Crystal, Space group, System, Theory, Remark, Result
orthorhombic C4NbTaTi2, Pmmm, "neutral C-site vacancy (next to 2 Ta and 4 Ti), 32-atom cell", r2SCAN meta-GGA, -, electronic DOS in a window of about ±0.4 eV centered on the Fermi energy 0.292 states/eV per atom
Pt2Ni4Al5Ga, I4mm, far pair, DFT (PBEsol), -, electronic DOS in a window of about ±0.4 eV centered on the Fermi energy 0.409 states/eV per atom; energy of the pair relative to the two isolated defects 0.175 eV
cubic AlCo3, Fm-3m, -, r²SCAN+rVV10, -, electronic DOS in a window of about ±0.4 eV centered on the Fermi energy 0.777 states/eV per atom; spin polarization P close to the Fermi level -59.37 %; largest local magnetic moment (spin contribution) 2.071 Bohr magnetons
BaAuAl2Ge, I4mm, "As substituting for Ge, 1 in 5", HSE06 hybrid DFT, -, electronic DOS in a window of about ±0.4 eV centered on the Fermi energy 0.260 states/eV per atom
trigonal La6RhSb2, P31m, "Pb substitutional on Sb, 1 in 6", OFR2, -, electronic DOS in a window of about ±0.4 eV centered on the Fermi energy 1.199 states/eV per atom
Sc8AlInSe2S4, C2/m, -, r²SCAN+SOC, -, electronic DOS in a window of about ±0.4 eV centered on the Fermi energy 0.437 states/eV per atom
monoclinic AsIn7N3P3, Cm, "Pb substitutional on In (site 3 of 7), 1 in 14", HSE03, -, electronic DOS in a window of about ±0.4 eV centered on the Fermi energy 0.118 states/eV per atom
orthorhombic Al3La2Zn2, Cmcm, "Y substitutional on La (12-fold site), 12.5% Y", HSEsol, -, electronic DOS in a window of about ±0.4 eV centered on the Fermi energy 0.395 states/eV per atom
SnGe2, Cm, "Sb substituting for Ge (site 6 of 8), 1 in 24", HSE06 hybrid DFT, -, electronic DOS in a window of about ±0.4 eV centered on the Fermi energy 0.153 states/eV per atom
MgRu2Al3, P4/mmm, "Cu substituting for Mg, 1 in 9", r2SCAN meta-GGA, doubtful, electronic DOS in a window of about ±0.4 eV centered on the Fermi energy 0.264 states/eV per atom
monoclinic AgAu3La4, Pm, "Zn substitutional on Ag, 1 in 4", vdW-DF-cx, -, electronic DOS in a window of about ±0.4 eV centered on the Fermi energy 0.930 states/eV per atom
InPd2SnBi, C2/m, -, DFT (PBEsol), -, electronic DOS in a window of about ±0.4 eV centered on the Fermi energy 0.414 states/eV per atom; Hill shear modulus 25.26 GPa; aggregate Young's modulus Y (VRH) 69.33 GPa; Hill-averaged Poisson ratio 0.372; v_L (polycrystal) 3.549 km/s; transverse sound velocity v_t of the polycrystalline aggregate 1.601 km/s
tetragonal Pt12ScSn3, P4/mmm, -, DFT-LDA, -, electronic DOS in a window of about ±0.4 eV centered on the Fermi energy 0.438 states/eV per atom
tetragonal Ag8Cr, I4/mmm, -, DFT-LDA, -, electronic DOS in a window of about ±0.4 eV centered on the Fermi energy 0.317 states/eV per atom; largest local magnetic moment (spin contribution) 4.111 Bohr magnetons
tetragonal B2Co2La, I4/mmm, "neutral Co-site vacancy, 25-atom cell", DFT (PBEsol), -, electronic DOS in a window of about ±0.4 eV centered on the Fermi energy 0.517 states/eV per atom
tetragonal AuFe2Hf5, I4/mcm, -, optB86b-vdW, -, electronic DOS in a window of about ±0.4 eV centered on the Fermi energy 0.885 states/eV per atom
Hf4O, Pm-3m, "Ti substituting for Hf (14-fold site), 1 in 32", DFT (PBEsol), -, electronic DOS in a window of about ±0.4 eV centered on the Fermi energy 0.752 states/eV per atom
rhombohedral Pt3Ti2Zn2, R-3m, "Al substitutional on Zn, 1 in 8", r²SCAN+rVV10+SOC, -, electronic DOS in a window of about ±0.4 eV centered on the Fermi energy 0.522 states/eV per atom
bcc Fe, Im-3m, "Si substituting for Fe, 1 in 32", DFT (PBEsol), -, electronic DOS in a window of about ±0.4 eV centered on the Fermi energy 0.907 states/eV per atom; spin polarization P close to the Fermi level 31.59 %; total spin magnetic moment of the cell 64.67 Bohr magnetons; largest local magnetic moment (spin contribution) 2.230 Bohr magnetons
hexagonal AlGa3Sr2, P-6m2, -, DFT-LDA, -, electronic DOS in a window of about ±0.4 eV centered on the Fermi energy 0.451 states/eV per atom
cubic AsCu3S4, P-43m, "Be substitutional on Cu, 1 in 12", r2SCAN meta-GGA, -, electronic DOS in a window of about ±0.4 eV centered on the Fermi energy 0.307 states/eV per atom
rhombohedral Ir12SeTe31, R3, -, rMS-RPBEl, -, electronic DOS in a window of about ±0.4 eV centered on the Fermi energy 0.322 states/eV per atom
In3AlN3P, P3m1, -, r2SCAN meta-GGA, -, electronic DOS in a window of about ±0.4 eV centered on the Fermi energy 0.073 states/eV per atom
cubic InPd7, Fm-3m, "Zn substitutional on In, 1 in 4", optB88-vdW, -, electronic DOS in a window of about ±0.4 eV centered on the Fermi energy 1.195 states/eV per atom